DFT results

* Bi6Te6SeS2, sheet: hybrid DFT (HSE06) (remark: doubtful: it includes the strain energy of another functional's geometry) enthalpy of mixing from the two-dimensional end members Bi2Te2Se and Bi2Te2S of the same structure type 2.554 meV/atom